(100) tetragonal RhRuCaAs<sub>2</sub> surface (I-4m2), film thickness 6.1 Å by MS-B86bl (remark: doubtful: it includes the strain energy of another functional's geometry) -> γ<sub>surf</sub> 1.34 J m-2
(100) tetragonal AlAg surface (P4/mmm), film thickness 4.3 Å by vdW-DF (remark: doubtful: it includes the strain energy of another functional's geometry) -> γ<sub>surf</sub> 0.80 J m-2
(001) monoclinic Al<sub>4</sub>Cu<sub>2</sub>Ti<sub>3</sub> surface (C2/m), film thickness 6.8 Å by BEEF-vdW (remark: doubtful: it includes the strain energy of another functional's geometry) -> γ<sub>surf</sub> 1.74 J m-2
(110) orthorhombic Pt<sub>2</sub>ScSi surface (Cmcm), film thickness 10.3 Å by LDA (remark: doubtful: it includes the strain energy of another functional's geometry) -> γ<sub>surf</sub> 2.24 J m-2
AgInSn3 (C2/m), (001) surface, 11.6 Å film by HSE06 (remark: doubtful: it includes the strain energy of another functional's geometry) -> γ<sub>surf</sub> 0.44 J m-2
(110) monoclinic Sn<sub>3</sub>IrCa<sub>3</sub> surface (C2/m), film thickness 8.4 Å by vdW-DF2 (remark: doubtful: it includes the strain energy of another functional's geometry) -> γ<sub>surf</sub> 0.76 J m-2
In2AsSb (C2/m), (010) surface, 10.1 Å film by r²SCAN -> γ<sub>surf</sub> 0.40 J m-2
rock-salt InSe (Fm-3m), (001) surface, 8.7 Å film by PBEsol -> γ<sub>surf</sub> 0.28 J m-2
(11-20) trigonal SnCuPdCo surface (P3m1), film thickness 5.8 Å by PBEsol -> γ<sub>surf</sub> 0.53 J m-2
(100) orthorhombic AuNa<sub>2</sub>RbO<sub>2</sub> surface (Pnnm), film thickness 11.2 Å by PET-OMat-S (machine-learned potential) -> γ<sub>surf</sub> 0.49 J m-2
La2AuGe (P4/mmm), (110) surface, 5.1 Å film by BLYP (remark: doubtful: it includes the strain energy of another functional's geometry) -> γ<sub>surf</sub> 0.59 J m-2
(110) tetragonal BiAu<sub>4</sub>Pd<sub>5</sub> surface (P4/mmm), film thickness 4.7 Å by WC (remark: doubtful: it includes the strain energy of another functional's geometry) -> γ<sub>surf</sub> 1.17 J m-2
(100) tetragonal Ga<sub>2</sub>NiRhLa surface (P4/nmm), film thickness 6.4 Å by BEEF-vdW (remark: doubtful: it includes the strain energy of another functional's geometry) -> γ<sub>surf</sub> 1.25 J m-2
(110) tetragonal PdRh<sub>2</sub>Ti<sub>3</sub> surface (P4/mmm), film thickness 8.2 Å by r2SCAN+SOC (remark: doubtful: it includes the strain energy of another functional's geometry) -> γ<sub>surf</sub> 1.90 J m-2
LaNi3Zn2 (Cmcm), (110) surface, 12.2 Å film by PBEsol -> γ<sub>surf</sub> 1.43 J m-2
(100) monoclinic SnPt<sub>5</sub> surface (C2/m), film thickness 8.3 Å by PBEsol -> γ<sub>surf</sub> 2.01 J m-2
Ta5Nb3 (P4/mmm), (110) surface, 7.0 Å film by PET-OMAD-S (machine-learned potential) -> γ<sub>surf</sub> 2.33 J m-2
(010) monoclinic PdIrLa<sub>2</sub> surface (P2<sub>1</sub>/m), film thickness 8.7 Å by PET-MAD-S 1.6 (machine-learned potential) -> γ<sub>surf</sub> 1.09 J m-2
La3BiS2 (P-3m1), (11-20) surface, 4.3 Å film by HSE06 (remark: doubtful: it includes the strain energy of another functional's geometry) -> γ<sub>surf</sub> 0.84 J m-2
Ti2TaNbN4 (I4/mmm), (100) surface, 4.3 Å film by PBEsol -> γ<sub>surf</sub> 1.42 J m-2
(101) tetragonal Zn<sub>3</sub>Au<sub>2</sub>Nb surface (P4/mmm), film thickness 11.1 Å by MACE-MPA-0 (machine-learned potential) -> γ<sub>surf</sub> 1.02 J m-2
(100) orthorhombic Bi<sub>2</sub>Co<sub>2</sub>TaSc surface (Pmn2<sub>1</sub>), film thickness 8.6 Å by r2SCAN+rVV10 -> γ<sub>surf</sub> 1.79 J m-2
(100) orthorhombic HgCuSI surface (Pna2<sub>1</sub>), film thickness 10.6 Å by HSE06 -> γ<sub>surf</sub> 0.10 J m-2
(11-20) rhombohedral Ni<sub>2</sub>TiHf surface (R-3m), film thickness 6.2 Å by HSE06 (remark: doubtful: it includes the strain energy of another functional's geometry) -> γ<sub>surf</sub> 2.11 J m-2
Co4Pt5Zn (P4/mmm), (110) surface, 7.6 Å film by WC (remark: doubtful: it includes the strain energy of another functional's geometry) -> γ<sub>surf</sub> 2.58 J m-2
RbNa2Bi (Pmmn), (010) surface, 10.8 Å film by OFR2 (remark: doubtful: it includes the strain energy of another functional's geometry) -> γ<sub>surf</sub> 0.30 J m-2
(100) tetragonal InPd<sub>2</sub>SrSi surface (P4/nmm), film thickness 4.3 Å by HISS (remark: doubtful: it includes the strain energy of another functional's geometry) -> γ<sub>surf</sub> 0.88 J m-2
(001) cubic AuSrP surface (P2<sub>1</sub>3), film thickness 13.1 Å by PBEsol -> γ<sub>surf</sub> 0.81 J m-2
(10-10) hexagonal SnPdU surface (P6<sub>3</sub>/mmc), film thickness 17.0 Å by PET-OMat-S (machine-learned potential) -> γ<sub>surf</sub> 1.03 J m-2
Rh (Fm-3m), (001) surface, 13.2 Å film by LDA (remark: doubtful: it includes the strain energy of another functional's geometry) -> γ<sub>surf</sub> 3.02 J m-2
Co4Pd (R-3m), (10-11) surface, 6.6 Å film by optB88-vdW (remark: doubtful: it includes the strain energy of another functional's geometry) -> γ<sub>surf</sub> 2.50 J m-2
(100) tetragonal ScGeTe surface (P4/nmm), film thickness 13.4 Å by r²SCAN -> γ<sub>surf</sub> 0.96 J m-2